Calculated properties

vapor-phase conversion of InF3 and In(CH3)3 into In(CH3)F2 and In(CH3)2F by exchange of ligands by ωB97X-D3(BJ) => length of the first reactant's indium–fluorine bond undergoing reaction 1.92 Å, Mayer bond order of the reacting In-F bond in the first reactant 0.91, Hirshfeld charge q_In in reactant 1 0.99 e, d(In–C) of the reacting bond in the second reactant 2.15 Å, Mayer bond order of the reacting In-C bond in the second reactant 1.03, Hirshfeld charge on In in the second reactant 0.60 e